Calculated properties

Q: What does r²SCAN give for Y2Ag2Se3S in Cm (remark: signs depend on the cell's orientation)?
A: The piezoelectric stress constant (e31) is 0.37 C/m2, the piezoelectric stress constant (e32) is -0.41 C/m2, the piezoelectric stress constant (e33) is -0.04 C/m2 and the piezoelectric stress constant (e35) is -0.01 C/m2.

Q: What does r²SCAN give for BaSrZnN2 in I4mm?
A: The Raman shift Δν̃ of the most intense peak is 649 1/cm, the percentage contribution of the strongest mode to the total integrated Raman intensity is 36, the scattering efficiency of the strongest Raman-active phonon is 1900 ×10⁻⁹ per cm per sr, the total Raman scattering efficiency is 5300 ×10⁻⁹ per cm per sr and the directionally averaged high-frequency permittivity is 6.06.

Task: estimate the r²SCAN result for Ge2Ta2O7 in Cmc21.
Answer: index of refraction for a-polarized light 2.324, refractive index for light polarized along the b axis 2.319 and refractive index for light polarized along the c axis 2.265

Q: What does r²SCAN give for ordered Mg₀.₅Hg₀.₅O in R-3m, no. 166 (at a temperature of 600 K)?
A: The median mean free path of heat carriers is 17 nm, the median group speed of heat-conducting phonon modes is 3.9 km s⁻¹ and the median lifetime of heat-carrying phonons is 5.7 ps.